compound & symmetry & functional & calculated energy gap [eV] \\
\hline
La2AuSi3 & Fmmm & r2SCAN & 0.00 \\
ZnIn2SnO6 & Ibca & HSE06 & 2.70 \\